Calculated properties

DFT-r2SCAN run on intermetallic CoNi2Cu2Al5 (space group P4mm), (110) slab, thickness t = 8.2 Å finished: net magnetic moment μ = 0.1 Bohr magnetons per atom
DFT-PBEsol run on intermetallic SrAuAg (space group P-6m2), (11-20) slab, thickness t = 9.4 Å finished: density of states within about 0.2 eV of the Fermi energy = 0.373 states/eV per atom
DFT-PBEsol run on intermetallic Ag8Cu, slab cut parallel to the (100) plane, thickness ≈ 9 Å, indexed as {731} in the underlying cubic cell finished: density of states within about 0.2 eV of the Fermi energy = 0.271 states/eV per atom
PET-OMAD-S+D3(BJ) (machine-learned potential) run on BeZnSn2As4 (space group I-42m), neutral Zn vacancy, 32-atom cell, from the pure elements finished: defect formation enthalpy ΔH_f = 2.0 eV
r2SCAN+D3(BJ)-ATM run on Ti5In6 (space group Immm), neutral Ti vacancy (site 2 of 3), 33-atom cell finished: density of states within about 0.4 eV of the Fermi energy = 0.739 states/eV per atom
DFT-r2SCAN run on V3WAl2C2 (space group P3m1), (11-20) surface, 7.3 Å film finished: mean distance to the closest neighbouring atom = 2.141 Å, distance between the top and bottom atomic planes of the slab = 6.189 Å, minimum distance between any two atoms = 1.919 Å
DFT-r2SCAN run on intermetallic Ca2AgZn3Sn4 (space group P-4m2), neutral Sn vacancy defect (Vac_Sn) (site 1 of 3), 30-atom supercell finished: displacement d_max of the most displaced host atom = 2.712 Å
DFT-PBEsol run on intermetallic BaMg3 (space group P6_3/mmc), (0001) slab, thickness t = 10.7 Å finished: workfunction = 3.1 eV
MACE-MPA-0 (machine-learned potential) run on rubidium silver telluride (RbAg3Te2) (space group C2/m) finished: elastic stiffness constant C44 = 8.84 GPa, Poisson's ratio (Voigt–Reuss–Hill average) = 0.271, longitudinal wave speed c_L in a polycrystal = 2.035 km/s, transverse wave speed c_T in a polycrystalline solid = 1.140 km/s, θ_D from elastic constants = 112.1 K
DFT-HSE06 run on intermetallic LaPd3In2 (space group P6_3/mmc), neutral In vacancy defect (Vac_In), 36-atom supercell finished: density of states within about 0.4 eV of the Fermi energy = 0.450 states/eV per atom
HISS run on intermetallic ScRhCuAl (space group F-43m), (110) slab, thickness t = 10.9 Å finished: computed band gap E_g = 0.0 eV
MS0 run on intermetallic PtZnIn, slab cut parallel to the (110) plane, ≈11 Å thick, In → Sn substitution at the outermost In sites finished: density of states within about 0.2 eV of the Fermi energy = 0.402 states/eV per atom